Simulation summary

Q: What does DFT-HSE06 give for an O vacancy near the interface of amorphous HfO2 on amorphous SiO2 (model 2) (5.3 Å into the amorphous SiO2 from interface 1, total charge 0, reaction: Si-Si + H2O → Si-OH + H-Si) (remark: one path at one site in one model; not checked against measurements)?
A: The initial-state energy, E_IS, with the lone neutral site and H2O in the gas phase as the energy zero is -0.06 eV, the relative energy of the transition state (zero: separated neutral site and H2O gas molecule) is 0.93 eV and the final-state energy on the reaction path, measured from the unreacted neutral site and isolated H2O is -1.76 eV.

Q: What does RPBE give for a pristine Si-O bond near the interface of a HfO2/SiO2 stack on the Si(110) substrate (1.0 Å into the amorphous SiO2 from interface 1, the upper (110) face of Si against SiO2, total charge 0, reaction: among the atoms of Si-O + H2O, a step that breaks O-H and forms O-H, O-Hf and Si-O) (remark: one path at one site in one model; may include a change elsewhere in the stack; not checked against measurements)?
A: The initial-state energy, E_IS, with the lone neutral site and H2O in the gas phase as the energy zero is 0.94 eV and the final-state energy on the reaction path, measured from the unreacted neutral site and isolated H2O is 1.33 eV.

Task: estimate the RPBE result for an intact Si–O bond near the interface of amorphous SiO2 on a β-Ga2O3(-201) substrate (1.7 Å into the amorphous SiO2 from interface 1, total charge 0, reaction: Si-O + H2O → Si-OH + H-O) (remark: one path at one site in one model; the bonds that change differ from those named; not checked against measurements).
Answer: initial-state energy, E_IS, with the lone neutral site and H2O in the gas phase as the energy zero 1.54 eV, relative energy of the transition state (zero: separated neutral site and H2O gas molecule) 1.66 eV and final-state energy on the reaction path, measured from the unreacted neutral site and isolated H2O 0.58 eV

Task: estimate the r²SCAN+rVV10 result for the oxygen vacancy near the interface of a HfO2/SiO2 bilayer on (001)-oriented Si0.75Ge0.25 strained to the lattice parameter of Si (0.7 Å into the amorphous SiO2 from interface 1, the upper (001) face of Si0.75Ge0.25 against SiO2, total charge 0, reaction: Si-Si + H2O → Si-OH + H-Si) (remark: one path at one site in one model; not checked against measurements).
Answer: initial-state energy, E_IS, with the lone neutral site and H2O in the gas phase as the energy zero -0.37 eV, relative energy of the transition state (zero: separated neutral site and H2O gas molecule) 0.31 eV and final-state energy on the reaction path, measured from the unreacted neutral site and isolated H2O -1.83 eV

Q: What does r²SCAN+rVV10 give for an intact Ge–O bond near the interface between GeO2 and Ge(001) (1.4 Å into the amorphous GeO2 from interface 1, total charge 0, reaction: among the atoms of Ge-O + H2O, a step that breaks Ge-O and O-H and forms Ge-O and O-H) (remark: one path at one site in one model; not checked against measurements)?
A: The initial-state energy, E_IS, with the lone neutral site and H2O in the gas phase as the energy zero is -0.49 eV and the final-state energy on the reaction path, measured from the unreacted neutral site and isolated H2O is -0.24 eV.

Task: estimate the DFT-r2SCAN result for an intact Si–N bond near the interface between Si4O5N2 and Si(001) (0.9 Å into the Si from interface 1, total charge 0, reaction: Si-N + H2O → Si-OH + H-N) (remark: one path at one site in one model; an end point may not be fully relaxed; not checked against measurements).
Answer: initial-state energy, E_IS, with the lone neutral site and H2O in the gas phase as the energy zero -0.38 eV, relative energy of the transition state (zero: separated neutral site and H2O gas molecule) 3.34 eV and final-state energy on the reaction path, measured from the unreacted neutral site and isolated H2O 1.12 eV